First-principles data

Formula & Symmetry & Functional & Remark & Result \\
\hline
NiCoFeO4 & Imma, #74 & r2SCAN+U & - & centroid of the Ni-projected phonon DOS 254 1/cm; centroid of the Co-projected phonon DOS 331 1/cm; centroid of the Fe-projected phonon DOS 269 1/cm; centroid of the O-projected phonon DOS 477 1/cm \\
MgZnTe2 & I-42d, #122 & r2SCAN and r2SCAN+rVV10 & signs depend on the cell's orientation & lattice-mediated part of the Pockels coefficient r41 -0.03 pm/V; lattice-mediated part of the Pockels coefficient r63 0.05 pm/V \\